[r²SCAN on r²SCAN+rVV10 geometries] freestanding (001)-oriented tetragonal ZrO2 (P42/nmc) thin film with a thickness of 4 cation layers, indexed on a 3.6 × 3.6 × 5.2 Å cell, with 2 H2O taken up on each face per 26 Å² cell (remark: not checked against measurements; the film left that phase as it relaxed, and what it became depends on the search; sensitive to the arrangement of H): absolute vacuum-level difference between the two surfaces = 0.01 eV
[r²SCAN on r²SCAN+rVV10 geometries] free-standing (001) slab of antipolar orthorhombic (Pbca) HfO2 with 6 cation layers, indexed on a 10.0 × 5.2 × 5.0 Å cell, with 2 HF taken up on each face per 52 Å² cell (remark: not checked against measurements; sensitive to the arrangement of H): absolute vacuum-level difference between the two surfaces = 0.00 eV